Computed values

CCCCC dissociation into CCC and C2 on the Si-terminated (011) surface of IrSi (lattice axes b < a < c) was studied in harmonic transition-state theory on rev-vdW-DF2 (remark: this method missed its lab check on barriers), where its log10 of the forward rate constant in s⁻¹ (200 °C) equals -1.2, its log10 of the forward rate constant in s⁻¹ (300 °C) equals 1.2, its log10 of the forward rate constant in s⁻¹ (400 °C) equals 2.8 and its log10 of the backward rate constant in s⁻¹ (300 °C, per site at unit coverages) equals 5.0.
Within r²SCAN-D4//ωB97X-D3(BJ), the reaction AlCl(NH₂)₂(g) → Al(NH₂)₂(g) + Cl(g) (remark: not checked against measurements) is found to have a bond dissociation energy at 0 K of 5.16 eV.
Within r²SCAN+rVV10, the band of the O-H stretch of hydrogen-bonded OH bonded to two Al (the lower in wavenumber of 2 such; one mode per cell) at the reacting site after the step O-H* + SiMe3(NMe2) → O-SiMe3* + HNMe2 on hydroxylated α-Al2O3(0001), with 15.3 bridging OH per nm² (1.4 nm² cell) (remark: not checked against measurements; the product may have lower forms) is found to have an infrared intensity (per cell, field normal to the surface) of 0.0 km/mol.
Within B2GP-PLYP-D3(BJ)//ωB97X-D3(BJ), the gas-phase ion-pair formation e⁻ + Ge(allyl)Cl3 → GeCl3⁻ + allyl⁺ + e⁻ (remark: not checked against measurements) is found to have a thermochemical threshold energy at 0 K of 6.91 eV.
A substitutional In impurity at the Zr site (In(Zr)) in HfZrO₄ (space group #65) was studied in DFT (r2SCAN), where its Bader charge of the In atom (defect charge -1) equals 2.03 e.
An F atom (in C4F6; bonded to C; F-C 1.31 Å; one of 3 alike) of reacted hexafluorobutadiene (turned into C5H3F6 (with CH3 from the slab, on Si)) on silylated SiO₂ (α-cristobalite, (101) face) with 2.4 –OSi(CH₃)₃ and 2.4 residual OH per nm² (surface concentration Γ = 0.61 nm⁻²) was studied in PBEsol ΔSCF on r²SCAN+rVV10 geometries (remark: not checked against measurements; one of several forms of this termination; other products may be lower), where its core-level F 1s binding-energy shift (relative to F bonded to C in gaseous C4F6, 1.31 Å from its heavy neighbour) equals -1.74 eV.
Within DFT (r2SCAN), cleavage fracture on a (111) plane decorated with S_Si substitutional defects in Si (space group #227) (1.95 S atoms/nm² (1 per 4 primitive in-plane cells), charge-neutral supercell, cleavage plane between atomic layers 2.36 Å apart, S in the crystal prior to cleavage) is found to have a Bader charge of S of -1.30 e, a shortest S-Si distance of 2.183 Å and an expansion normal to the sheet of 0.05 Å.
CCHCO adsorbed on Rh(211) was studied in rev-vdW-DF2 (remark: this method missed its lab check), where its formation energy (against CH4(g), H2O(g) and H2(g)) equals 3.14 eV.
Within PBEsol on r²SCAN+rVV10 geometries, a free-standing (110)-cut membrane of rutile-structured TiO₂ (P42/mnm) comprising 4 cationic layers (2×1 lateral supercell (A = 38 Å²), top and bottom surfaces each carrying 1 NH₃) (remark: not checked against measurements; these methods wrongly put other TiO2 phases below rutile) is found to have an energy relative to the bulk rutile (P42/mnm) phase and free NH3 at 0 K of 29.0 meV per cation.
Within DFT (r2SCAN), wurtzite Al₀.₇₅Sc₀.₂₅N doped with 8.33% La on the cation sites ((0001) film, +2% biaxial strain, one Al₃₂Sc₁₂La₄N₄₈ SQS) (remark: not checked against measurements) is found to have a lattice constant a of 3.362 Å and a lattice constant c of 5.000 Å.
Within DFT (r2SCAN), Nb-substituted beta-Ga₂O₃ (C2/m, Ga-site fraction 2.5%, dopant concentration 9.5×10²⁰ cm⁻³) (periodic neutral impurity centers of C1h symmetry, 6 O in the first coordination shell, pristine r2SCAN lattice vectors, non-SOC calculation) (remark: not checked against measurements; dopant states pin the Fermi level, so the carrier count is an estimate) is found to have a calculated mean energy of the majority-spin Nb d level in the gap (above the valence band edge) of 2.89 eV, a calculated bottom of the majority-spin Nb d level in the gap (above the valence band edge) of 2.87 eV, a calculated top of the majority-spin Nb d level in the gap (above the valence band edge) of 2.90 eV, a filling of the majority-spin Nb d level in the gap of 100 % and a share on Nb of the majority-spin Nb d level in the gap of 79 %.
Within scalar-relativistic PBE0, the strontium–barium neutral-atom pair in isolation (lowest state identified, atoms colliding head-on, vs. initial relative kinetic energy) (remark: not checked against measurements) is found to have a distance of closest approach (at 1 eV) of 2.866 Å, a distance of closest approach (at 3 eV) of 2.404 Å, a distance of closest approach (at 10 eV) of 1.999 Å, a distance of closest approach (at 30 eV) of 1.652 Å, a distance of closest approach (at 100 eV) of 1.287 Å and a distance of closest approach (at 300 eV) of 0.977 Å.
Within DFT (r2SCAN), a Ga atom (with a share of the trapped electrons; neighbours O at 1.94, 1.96, 1.96 and 1.98 Å; nearest metal Ga at 2.58 Å; 1.76 Å from the defect) at an O vacancy (charge 0; the missing O was bonded to 2 Ga and 1 Zn; nearest metals Ga at 1.6 Å, Ga at 1.8 Å, Zn at 2.5 Å, Ga at 3.0 Å and Ga at 3.3 Å) in amorphous gallium-zinc oxide (5:1 Ga:Zn) (remark: not checked against measurements; a learned potential made the glass; with the core hole its sign may differ) is found to have an initial-state Ga 1s binding-energy shift (relative to its element's mean in the defect-free film) of 0.16 eV and an initial-state Ga 1s binding-energy shift (relative to the same atom without the defect) of 0.15 eV.
Within r²SCAN+rVV10, TiCl₄ on clean Ni(100) (molecular adsorption, coverage 1.04 nm⁻²) is found to have a deformation energy of the surface of 0.52 eV, a deformation energy of the adsorbate of 3.74 eV, an interaction energy of the deformed adsorbate and surface of -7.84 eV, a nonlocal dispersion term of the adsorption energy of -0.78 eV, a zero-point energy change on adsorption of 0.00 eV and a highest harmonic wavenumber of the adsorbate of 356 cm-1.
the reaction CuO(Me-amd)* → CuO* + Me-amd* on Cu(111) (Me-amd: N,N'-dimethylacetamidinate) was studied in rev-vdW-DF2 (remark: this method puts whole depositions too far uphill), where its reaction energy (each species adsorbed separately) equals 0.75 eV.
Within B2GP-PLYP-D3(BJ)//ωB97X-D3(BJ), the loss of F⁻ from W(CF₃)F₅ on gas-phase electron attachment to leave neutral W(CF₃)F₄ (remark: not checked against measurements) is found to have a thermochemical threshold energy at 0 K of 1.06 eV.
an isolated pair of neutral K and Tl atoms (lowest electronic state found, relative to the separate atoms) was studied in scalar-relativistic ωB97M-V (remark: not checked against measurements; lacks spin-orbit coupling, which matters here), where its interaction energy (1.6 Å apart) equals 19.81 eV, its interaction energy (1.8 Å apart) equals 10.10 eV, its interaction energy (2 Å apart) equals 5.150 eV, its interaction energy (2.2 Å apart) equals 2.546 eV, its interaction energy (2.4 Å apart) equals 1.177 eV and its interaction energy (2.6 Å apart) equals 0.488 eV.
Within r²SCAN+rVV10, a slab model of the tetragonal ZrO₂ (100) surface (P42/nmc, free-standing, 8 cation layers) (planes indexed using lattice constants 3.6, 3.6, 5.2 Å, after adsorption of 4 H₂O on each face of the 37 Å² cell) (remark: not checked against measurements; some molecules are loosely bound and turn easily; sensitive to the arrangement of H; the k-mesh can miss a band edge) is found to have an electron affinity (from the bulk band edge, mean of both faces) of 2.83 eV.
Within DFT (r2SCAN), slip by 1/2[1-11] on (110) in RhAl (space group Pm-3m) (under 3% tensile strain along the plane's normal, counting the work against that constant stress) (remark: not checked against measurements) is found to have a greatest restoring stress (relaxed only along the normal) of 9.91 GPa and a fault energy after the whole slip (relaxed only along the normal) of 979 mJ/m².
gaseous Co(OMe) (name: methoxocobalt) was studied in ωB97M-V//ωB97X-D3(BJ) (remark: a ground state's spin is unsure; spin-contaminated; not a one-electron transition, so may not be a spectrum's first strong band), where its Co 3d share of the orbital emptied by vertical ionization equals 91 %, its O 2p share of the orbital emptied by vertical ionization equals 7 % and its root-mean-square radius of the orbital emptied by vertical ionization equals 0.9 Å.
the precursor complex in the gas-phase ligand metathesis of MoF₆ with Al(C₂H₅)₃ giving Mo(C₂H₅)F₅ and Al(C₂H₅)₂F (total electron spin 0) was studied in ωB97X-D3(BJ), where its entropy at 298 K and 1 bar relative to the separated reactants equals -145.9 J/(mol K) and its total Hirshfeld charge on the first reactant's atoms equals 0.19 e.
an O vacancy with 2 Al in place of Hf and Zr beside it near the interface of orthorhombic Hf0.5Zr0.5O2(100) on amorphous SiO2 (0.3 Å into the orthorhombic Hf0.5Zr0.5O2 from interface 1) was studied in DFT (r2SCAN) (remark: one site in one model; the same calculation in HSE06 missed its lab check), where its transition level above valence band of orthorhombic Hf0.5Zr0.5O2 (+2/0) equals 0.72 eV and its transition level above valence band of orthorhombic Hf0.5Zr0.5O2 (0/-2) equals 3.69 eV.
Within rev-vdW-DF2 on r²SCAN+rVV10 geometries, Zn single atom on defective free-standing 1H-MoS₂ monolayer with a four-atom vacancy (1 Mo + 3 neighbouring S) cut from the upper side (remark: the same calculation in r2SCAN+rVV10 missed its lab check) is found to have a binding energy (at its deepest site, against the free atom, positive if bound) of 1.27 eV and an energy relative to an adatom on the pristine sheet (at its deepest site) of -1.12 eV.
Within DFT (r2SCAN), single-layer GeSe with the SnS-type structure (unpolarized state clamped to the polar lattice, +1% equibiaxial strain) (remark: not checked against measurements) is found to have an energy relative to the polar form of 787.56 meV per 4-atom cell.